Pd$_2$As(10$\bar{1}$0) surface (P$\bar{6}$2m), 17.3 Å film by DFT-PBEsol => D(E) averaged from about 0.2 eV below to about 0.2 eV above E$_F$ 0.468 states/eV per atom